Calculated properties

With PBEsol, we obtain for the band of the antisymmetric deformation of CH3 bonded to Si (4 modes per cell) at the reacting site after the step N-H* + SiMe2(NMe2)2 → N-SiMe2(NMe2)* + HNMe2 on β-Si3N4(0001) with 6.0 NH2 and 6.0 NH per nm² (1.5 nm² cell) (remark: not checked against measurements; the product may have lower forms) an infrared intensity per cell for polarization perpendicular to the surface of 4.1 km/mol.

Calculations on the band of the Mo-O stretch of O bonded to Mo (one mode per cell) at the reacting site after the step O-H* + MoOCl4 → O-MoOCl3* + HCl on hydroxylated α-Al2O3(0001) surface with 15.3 bridging OH groups per nm² (1.4 nm² cell) with rev-vdW-DF2 (remark: not checked against measurements; the product may have lower forms) yield an infrared intensity per cell for polarization perpendicular to the surface of 5.4 km/mol.